Calculated properties

## weissbergite (thallium antimony sulfide)
MS2 results
formation enthalpy: -0.34 eV per atom

## SiP2O7 (silicon pyrophosphate) in Pa-3
HSE06+D3 results
remark: the highest polar mode's
long-wavelength transverse optical (TO) phonon frequency: 1247 cm⁻¹